Simulation summary

Task: estimate the DFT-r2SCAN result for YTiO$_3$F [No. 12].
Answer: zz component of the Y electric-field-gradient tensor in its principal axis system 8.70 ×10²¹ V/m², Y quadrupolar asymmetry parameter η$_Q$ 0.50, zz component of the Ti electric-field-gradient tensor in its principal axis system -1.58 ×10²¹ V/m², Ti quadrupolar asymmetry parameter η$_Q$ 0.21, absolute value of the nuclear quadrupole coupling constant of titanium 9.42 MHz and highest Ti NQR frequency 2.01 MHz

Task: estimate the r2SCAN+U+rVV10 result for Tl$_2$MnSnI$_6$ [No. 146].
Answer: abs(m$_{spin}$) on Mn (SOC) 4.60 μB

Task: estimate the DFT-r2SCAN result for VW$_2$Al [No. 40].
Answer: 3d orbital population per V atom (occupied states) 3.9, mean energy of the filled vanadium 3d states measured from the Fermi level -1.52 eV, 5d orbital population per W atom (occupied states) 5.1, mean energy of the filled tungsten 5d states measured from the Fermi level -2.35 eV, 3p orbital population per Al atom (occupied states) 2.4 and mean energy of the filled aluminum 3p states measured from the Fermi level -3.06 eV

Q: What does DFT-r2SCAN give for YThOsGa [No. 38]?
A: The distance between the nearest osmium and gallium atoms is 2.66 angstrom, the distance between the nearest thorium and osmium atoms is 2.91 angstrom and the distance between the nearest yttrium and gallium atoms is 2.98 angstrom.